Simulation summary

| compound | space group | system | method | remark | result |
|---|---|---|---|---|---|
| Si<sub>7</sub>C | P-43m | Cu<sub>i</sub><sup>0</sup>, 32-atom host supercell | SCAN | - | density of states within about 0.4 eV of the Fermi level 0.132 states/eV per atom |
| CeCu2SiGe | I4mm | - | PBEsol | - | density of states within about 0.4 eV of the Fermi level 1.121 states/eV per atom; spin polarisation near the Fermi level 24.61 %; largest spin moment on one atom 0.224 μB |
| MoW<sub>3</sub>Ge<sub>4</sub>Si<sub>4</sub> | I4mm | In<sub>Si</sub> (next to 5 Ge, 1 Mo and 4 W), with 25% indium | PBEsol | - | density of states within about 0.4 eV of the Fermi level 0.269 states/eV per atom |
| Ta<sub>3</sub>NbW<sub>4</sub> | Pmmm | - | optB88-vdW | - | density of states within about 0.4 eV of the Fermi level 0.731 states/eV per atom; energy of mixing from Ta3W5 and Ta3Nb5 in the Pmmm structure -12.34 meV/atom |
| NbAsP | C2/m | Nb<sub>P</sub><sup>0</sup>, 36-atom host supercell | r²SCAN | - | density of states within about 0.4 eV of the Fermi level 0.193 states/eV per atom |
| W<sub>4</sub>GeSi<sub>7</sub> | Amm2 | Zn<sub>Si</sub> (site 1 of 5), sublattice concentration 1/21 | r²SCAN | - | density of states within about 0.4 eV of the Fermi level 0.209 states/eV per atom |
| Mn<sub>3</sub>Fe<sub>3</sub>Si<sub>2</sub> | R3m | - | PBE | doubtful | density of states within about 0.4 eV of the Fermi level 0.767 states/eV per atom; spin polarisation near the Fermi level 48.45 %; largest spin moment on one atom 2.409 μB |
| Sc2In | P63/mmc | neutral Sc vacancy (11-fold site), 36-atom cell | PBE | - | density of states within about 0.4 eV of the Fermi level 1.102 states/eV per atom |
| Ta6CN2 | P312 | - | LDA | - | density of states within about 0.4 eV of the Fermi level 0.319 states/eV per atom |
| Hf<sub>2</sub>P<sub>3</sub>I<sub>3</sub> | Pm | Se<sub>I</sub> (next to 4 Hf), with 8.33% selenium | optB86b-vdW | - | density of states within about 0.4 eV of the Fermi level 0.232 states/eV per atom |
| SnWO<sub>4</sub> | I4<sub>1</sub>md | - | PBEsol | - | density of states within about 0.4 eV of the Fermi level 0.421 states/eV per atom |
| ZrTiSi<sub>2</sub> | Pm | Ta<sub>Ti</sub> (site 3 of 4), with 25% tantalum | AM05 | doubtful: the average over energy may be far from the value at the Fermi level itself, and can even change the other way | density of states within about 0.4 eV of the Fermi level 0.371 states/eV per atom |
| beta-tin Si | - | - | PBE | - | density of states within about 0.4 eV of the Fermi level 0.327 states/eV per atom |
| Co<sub>3</sub>Pd | Pmm2 | - | LDA | - | density of states within about 0.4 eV of the Fermi level 0.939 states/eV per atom; spin polarisation near the Fermi level -54.63 %; largest spin moment on one atom 1.723 μB |
| Cu<sub>6</sub>GaSn | P-6m2 | - | r2SCAN+rVV10 | - | density of states within about 0.4 eV of the Fermi level 0.271 states/eV per atom |
| TaNbC<sub>2</sub> | C2/m | - | PBEsol | - | density of states within about 0.4 eV of the Fermi level 0.319 states/eV per atom |
| TaNbCN | R3m | neutral C vacancy, 28-atom cell | PBE | - | density of states within about 0.4 eV of the Fermi level 0.356 states/eV per atom |
| HfTi<sub>3</sub>N<sub>4</sub> | Pm-3m | - | r²SCAN | - | density of states within about 0.4 eV of the Fermi level 0.407 states/eV per atom |
| YCBr | - | atomically thin sheet | PBEsol | - | density of states within about 0.4 eV of the Fermi level 0.236 states/eV per atom |
| Nb<sub>2</sub>Cd<sub>3</sub>SbP<sub>3</sub> | R3m | - | LAK | - | density of states within about 0.4 eV of the Fermi level 0.570 states/eV per atom |
| WMoN2 | P3m1 | neutral N vacancy (site 2 of 4), 32-atom cell | PBEsol | - | density of states within about 0.4 eV of the Fermi level 0.404 states/eV per atom |
| Be4CuZn | F-43m | - | PBEsol | - | density of states within about 0.4 eV of the Fermi level 0.149 states/eV per atom |
| Si<sub>4</sub>CGe<sub>3</sub> | Cm | - | LDA | doubtful: it relaxed to a cell whose proportions differ from the given one's by over 8% | density of states within about 0.4 eV of the Fermi level 0.105 states/eV per atom |
| La<sub>5</sub>Sn<sub>3</sub> | P6<sub>3</sub>/mcm | - | PBEsol | - | density of states within about 0.4 eV of the Fermi level 1.157 states/eV per atom |